DFT results

| Crystal | Space group | Case | Theory | Remark | Result |
|---|---|---|---|---|---|
| initially bare Cu(100), after adsorbing 11.8 O per nm² | - | 1.01 nm² cell | r²SCAN+rVV10 | a rebuilt layer, which a real surface needn't reach | avg. Bader partial charge prior to modification, surface Cu binding 2 added O -0.01 e; average Bader charge on surface Cu atoms with 2 added O, after surface modification 0.51 e; initial mean bond distance to back-bonded Cu neighbors, intact bonds, for surface Cu that takes up 2 added O 2.510 Å; mean d(Cu–Cu) of intact back bonds, post-modification, surface Cu with 2 added O 2.587 Å |
| gaseous SiClBrI⁺ | - | singlet, cation of: bromochloroiodosilyl radical | ωB97X-D3(BJ) | - | E_ZPE 0.128 eV |
| Mo(NH3)Cl adsorbed on Mo/N-terminated β-Mo2N(001) | - | - | rev-vdW-DF2 | - | d_min(Mo_ads-Mo_surf) 2.48 Å; d(Cl_ads–Mo_surf), shortest 2.52 Å; d(Mo–Cl) in the adsorbate 2.51 Å; d(Mo–N) in the adsorbate 2.25 Å; d(N–H) in the adsorbate 1.02 Å |
| Sr-site co-doped Ruddlesden-Popper Sr₂TiO₄ (2 La + 2 Na per 4-formula-unit cell) | - | lowest arrangement found, stress-free, space group Cmm2, the ideal Ruddlesden-Popper cell's axes a ≤ b, single domain at 0 K and fixed strain | r²SCAN+rVV10 with PBEsol's Born charges and ε∞ | this method missed its lab check; the cell is polar, so this may be a frozen ferroelectric's response | avg. static dielectric constant κ 35.9; zero-frequency relative permittivity along a 42.8; static κ along the b axis 44.1; static permittivity εc 20.8 |
| GaHf₂ | I4/mcm | relaxed using the r2SCAN functional | LAK + Boltzmann transport with a constant mean free path | the same calculation in r2SCAN missed its lab check | Hall carrier concentration nH at 295 K (from the magnitude of the mean RH) 3.09 ×10²² cm⁻³; Hall mobility μH at 295 K per nanometer of mean free path 1.68 cm²/Vs |
| EtCOOH adsorbed on bare Mo(110) | - | molecularly adsorbed at 0.89 per nm² | r²SCAN+rVV10 | this method missed its lab check | E_ads (negative for stable adsorption) -2.01 eV |
| the gas-phase dissociation SiCl3Br → SiCl3 + Br | - | - | CCSD(T)//ωB97X-D3(BJ) | not checked against measurements | BDE at 0 K 3.91 eV |
| gaseous CH2FCH2 | - | name: 2-fluoroethyl radical | binary-encounter-Bethe (BEB) theory on Hartree-Fock orbitals with an ωB97M-V threshold | not checked against measurements | electron energy at the peak of the ionisation cross section 90 eV |
| clean Si(001)-2×1, calculated in a cell of four dimers | - | neutral Ge atom on Si's site, periodic cell with a 1.18 nm² cross section | r²SCAN+rVV10 | - | mean length of the Ge atom's bonds to the host (in the top atomic layer) 2.46 Å; mean length of the Ge atom's bonds to the host (in the second atomic layer) 2.42 Å; mean length of the Ge atom's bonds to the host (in the third atomic layer (between the dimer rows)) 2.42 Å; mean length of the Ge atom's bonds to the host (in the third atomic layer (under a dimer row)) 2.41 Å; mean length of the Ge atom's bonds to the host (in the fourth atomic layer (between the dimer rows)) 2.42 Å; mean length of the Ge atom's bonds to the host (in the fourth atomic layer (under a dimer row)) 2.38 Å |
| CoCp2 adsorbed on bare Si(100), with buckled dimers (p(2×2)) | - | molecularly adsorbed at 0.85 per nm² | rev-vdW-DF2//r²SCAN+rVV10 | the same calculation in r2SCAN+rVV10 missed its lab check; partly dissociated, with a bond stretched by over 18% | E_ads (negative for stable adsorption) -2.24 eV |
| TiCl₃⁻ + I dissociation channel of electron attachment to an isolated TiCl₃I molecule | - | - | ωB97M-V//ωB97X-D3(BJ) | not checked against measurements; unsure, as CCSD(T) disagrees | thermochemical threshold at 0 K -0.16 eV |
| freestanding (101)-oriented HfO₂ thin film 12 cation layers thick, cut from the ferroelectric orthorhombic Pca2_1 phase | - | polar c axis, 36 Å² surface cell with 3 H₂O adsorbed per face and 1 H⁺ moved from the P+ face to the P− face | PBEsol on r²SCAN+rVV10 geometries | not checked against measurements | specific surface energy (mean of both faces, relative to the crystal and free H2O at 0 K) -0.19 J/m²; relative energy ΔE taking the bulk m-phase (P21/c) and isolated H₂O at 0 K as zero 23.7 meV per cation; ΔE_bulk of the parent phase relative to the m-phase (P21/c) 60.0 meV per cation; cumulative H₂O adsorption energy per cell on the initially bare film (negative if energetically favoured) -10.456 eV |
| amorphous Al₂O₃ with 7.2 OH/nm² | - | reaction [C2H3O2]* + Mo(CO)6 → [C2H3O2]Mo(CO)5* + CO at a full inhibitor layer of acetic acid (bound by AcOH + OH* → C2H3O2* + H2O; 5.4 per nm²), A = 1.11 nm², P = 10 Pa | transition-state theory on ωB97M-V//r²SCAN+rVV10 | not checked against measurements; one patch of a glass that a learned potential made; the reference layer relaxed to a lower form; the slab has a lower form; with estimated vibrations | common logarithm of the net per-site reaction rate in s⁻¹ at 150 °C, competition from other reactions ignored -7.2; common logarithm of the net per-site reaction rate in s⁻¹ at 250 °C, competition from other reactions ignored -5.7; common logarithm of the net per-site reaction rate in s⁻¹ at 350 °C, competition from other reactions ignored -4.7 |
| interstitial H near the interface of amorphous Al2O3 on amorphous InGa3Zn2O8 | - | 4.0 Å into the amorphous InGa3Zn2O8 from interface 1, bonded to 1 O at charge +1, bonded to 1 Ga + 1 Zn at charge -1 | HSE06 | one site in one model | net spin moment, q = -1 0.00 μB; closest-neighbor bond length of the H atom, to Ga, charge state -1 1.695 Å; Q(H) from IAO analysis, charge state -1 -0.33 e |
| dissociative electron capture by gaseous CBrI₃ to give CBrI₂ + I⁻ | - | - | r²SCAN-D4//ωB97X-D3(BJ) | not checked against measurements | thermochemical threshold at 0 K -1.64 eV |
| amorphous SiO₂ with 4.1 OH/nm² | - | trichloro(cyclopentadienyl)hafnium adsorbed on a full inhibitor layer of acetic acid (bound by AcOH + OH* → C2H3O2* + H2O; 3.4 per nm²), less one molecule per cell,, lateral cell area: 1.45 nm² | transition-state theory on rev-vdW-DF2//r²SCAN+rVV10 | not checked against measurements; one patch of a glass that a learned potential made; the slab has a lower form; with estimated vibrations | Arrhenius activation energy for molecular desorption (250 °C) 0.73 eV; log10 k_des (k_des in s⁻¹) for desorption of the intact molecule at 150 °C 9.0; log10 k_des (k_des in s⁻¹) for desorption of the intact molecule at 250 °C 10.7; log10 k_des (k_des in s⁻¹) for desorption of the intact molecule at 350 °C 11.9 |
| cubic-derived (Fm-3m) ZrO₂ (110) film with 8 layers of metal ions and vacuum on both sides | - | surface loading of 2 H₂O for every 36 Å² of each face | r²SCAN+rVV10 | not checked against measurements; the film left that phase as it relaxed, and what it became depends on the search; sensitive to the arrangement of H | magnitude of the vacuum-level step across the film 0.02 eV |
| gaseous SiH2(NMe2)2 | - | name: bis(dimethylamino)silane | B2GP-PLYP-D3(BJ)//ωB97X-D3(BJ) | not checked against measurements | vertical ionization energy 8.28 eV; IP_ad 7.53 eV |
| rutile-structured TiO₂ with 2 aluminum substituted for titanium and 1 missing oxygen atom per 8 formula units | - | (001) film, biaxial strain ε = +2%, minimum-energy configuration among those sampled, Cm space group, ideal rutile coordinates with a ≤ b | PBEsol on r²SCAN+rVV10 geometries | this method missed its lab check | a-axis high-frequency permittivity ε∞ 5.38; electronic dielectric constant ε∞ along b 5.38; high-frequency dielectric constant along c 6.45 |
| clean GaN(101̄0) | - | N atom (in C2H6N; bonded to 2 C, and to 2 Ga of the surface) of the adsorbed product of the step Hf(NMe2)4 → Hf(NMe2)3* + NMe2*, adsorption density 1.01 nm⁻² | r²SCAN+rVV10 | the product may have lower forms | length of the shortest nitrogen–carbon bond 1.46 Å; maximum N–C bond length 1.47 Å; shortest N(adsorbate)–Ga(surface) bond length 2.15 Å; d_max(N–Ga_surf) 2.17 Å; height along the surface normal, measured from the adsorbate-free slab's topmost heavy atom 1.6 Å |
| amorphous In-Ga-Zn-O (In:Ga:Zn = 2:2:1) | - | O atom (neighbours Ga at 1.81 Å (which has 4 O), Zn at 1.91 Å (4 O), In at 2.11 Å (6 O)), defect-free, melt-quenched sample 3, broadened by 1 eV, energy scale aligned to the experimental peak of ZnO | LAK with a full core hole on r²SCAN geometries | not checked against measurements; a learned potential made the glass | cross section at the 1st of 3 maxima in the O K-edge NEXAFS spectrum 1.00 Mb; cross section at the 2nd of 3 maxima in the O K-edge NEXAFS 0.78 Mb; oxygen K-edge X-ray absorption cross section at peak 3 of 3 0.58 Mb |
| electron-induced dipolar dissociation of gaseous Fe(PF₃)₂ into Fe(PF₃)⁺ and PF₃⁻ | - | - | B2GP-PLYP-D3(BJ)//ωB97X-D3(BJ) | not checked against measurements; spin-contaminated | thermochemical threshold at 0 K 7.86 eV |
| molecularly adsorbed H(acac) on Ir(211) | - | Hacac: acetylacetone (enol) | detailed balance with unit sticking on RPBE//rev-vdW-DF2 | the same calculation in rev-vdW-DF2 missed its lab check on binding energies | lg(k_des/s⁻¹) at T = 200 °C 11.1; lg(k_des/s⁻¹) at T = 300 °C 12.4; lg(k_des/s⁻¹) at T = 400 °C 13.3 |
| O_i in a-In-Zn-O (In:Zn = 1:2) | - | at a site where it rests at charge 0 as a peroxide ion, with O bonded to Zn at 1.94 Å, In at 2.29 Å, In at 2.55 Å, and O bonded to Zn at 1.99 Å, In at 2.18 Å | r²SCAN | a learned potential made the glass; not checked against measurements, and a related check on crystals missed; the RPA puts such levels lower in energy; one site in one model | (0/2-) defect level below the bottom of the conduction band 0.96 eV |